Calculations on a (11-20) slab of lanthanum lutetium scandium oxide (La2LuScO6) (P3m1) (3.7 Å thick film) with HSE06 yield a computed Eg of 3.81 eV.
With WC, we obtain for a substitutional In impurity at the Sn site in tungsten tin oxide (WSnO4) (P2_13) (1 out of 4) (remark: doubtful: it includes the strain energy of another functional's geometry) a ΔE_sub of 1.04 eV.
Calculations on a neutral Ta vacancy in Ta2Pt9Ag (P4/mmm) (24-atom cell) with SCAN+rVV10 yield a N(E) within ~0.4 eV of EF of 0.673 states/eV per atom.
With PBEsol, we obtain for Ti7VSi8 (Pmmm) a N(E) within ~0.4 eV of EF of 0.618 states/eV per atom, a modulus of rigidity (Hill average) of 53.43 GPa, a Hill-averaged Young's modulus of 143.1 GPa and a Poisson's ratio from the Hill-averaged bulk and shear moduli of 0.339.
With PBEsol, we obtain for lanthanum titanium tin oxide (LaTiSnO6) (I-4) (remark: doubtful: the cell and its end members may not have kept one structure) an enthalpy of mixing ΔH_mix from the I-42m end members LaTi2O6 and LaSn2O6 of 5.584 meV/atom.
With HSE06, we obtain for the (11-20) surface of HgZn2S2Se (R3m) (9.8 Å film) an ionization potential (IP) of 6.01 eV.
With vdW-DF3-opt2, we obtain for tantalum niobium tungsten carbide (Ta2NbWC2) (P3m1) a N(E) within ~0.2 eV of EF of 0.327 states/eV per atom.
Calculations on RuAg2O2F4 (C2/m) with rev-vdW-DF2 (remark: doubtful) yield an a of 9.826 Å and a c lattice constant of 5.367 Å.
With r2SCAN, we obtain for a neutral Cd vacancy in ytterbium cadmium sulfide (Yb2CdS4) (I4_1/amd) (28-site supercell) a mean outward relaxation of the nearest neighbours around the defect of 0.091 Å and a greatest distance moved by any host atom of 0.092 Å.
With evGW0@r²SCAN, we obtain for Mg4Ag2InGaS8 (Amm2) a computed Eg of 3.47 eV.
Calculations on a substitutional Sn impurity at the Pt site (next to 2 Cu and 10 Pt) in Pt-Cu compound Pt7Cu (Fm-3m) (1 out of 28) with PBEsol yield a N(E) within ~0.4 eV of EF of 1.056 states/eV per atom.
With PBEsol, we obtain for the InGa3BP5(11-20) surface (R3m) (7.6 Å thick film) an ionization potential (IP) of 5.28 eV.
With HSE06, we obtain for a neutral Cu interstitial in MgHg3Se2Te2 (Pmm2) (32-site supercell) a computed largest energy gap near the Fermi level of 0.297 eV and a computed HOMO-LUMO energy gap ΔEHL of 0.000 eV.
Calculations on Cd substituting for Ga (site 1 of 2) in Ag2Ga3Al6 (R-3m) (1 in 12) with PET-OMat-S (machine-learned potential) yield a ΔE_sub of 0.40 eV.
Calculations on the Ta-W-Co compound Ta2WCo12 (I4/m) with EAM (force field) yield a B0 of 201 GPa.
With LAK, we obtain for the Ru-Pt-Al compound Ru3Pt5Al8 (Pm-3m) an enthalpy of mixing ΔH_mix from the Pm-3m end members RuAl and PtAl of -92.00 meV/atom.
With SG4, we obtain for the (110) surface of Ta3NbMo2 (P4/mmm) (9.1 Å film) (remark: doubtful: it includes the strain energy of another functional's geometry) a γ_surf of 2.84 J/m².
Calculations on Hg substituting for Al in Au5Ag5Al2 (C2/m) (1 in 6) with MACE-MPA-0 (machine-learned potential) yield a ΔE_sub of 0.95 eV.
Calculations on a substitutional Hg impurity at the Al site in niobium tungsten aluminum carbide (NbWAlC) (P-3m1) (1 out of 8) with HISS+SOC yield a N(E) within ~0.4 eV of EF of 0.316 states/eV per atom.
Calculations on Ti substituting for Sc in ScPdNiGa (F-43m) (1 in 8) with TASK yield a N(E) within ~0.4 eV of EF of 0.537 states/eV per atom.
Calculations on the ordered Cd0.5Zn0.5O(100) surface (Pna2_1) (5.9 Å thick film) with PBEsol yield an electron affinity of 4.91 eV.
Calculations on the β-ZrSi(100) surface (11.2 Å thick film) with HISS (remark: doubtful: it includes the strain energy of another functional's geometry) yield a γ_surf of 2.62 J/m².
With PBEsol, we obtain for a neutral Si-on-Te antisite defect in Na2SiTeO6 (R3) (40-atom host supercell, chemical potentials taken from the elemental phases) a formation energy E_f of -0.94 eV.
Calculations on a substitutional Ga impurity at the Se site in Ni3Se4O10Cl2 (C2/m) (1 out of 8) with HSE06 (remark: not the ground state) yield a computed largest energy gap near the Fermi level of 1.459 eV, a computed HOMO-LUMO energy gap ΔEHL of 1.087 eV, a net magnetic moment of the simulation cell (spin only) of 11 μB and a maximum site-projected spin moment of 1.746 μB.